Computed values

* CaCuBi (F-43m, #216): PET-OMat-S (machine-learned potential) Debye temperature ΘD from the average sound velocity 225.1 K
* Ag₂Au (P-3m1, #164): PBEsol Debye temperature ΘD from the average sound velocity 204.2 K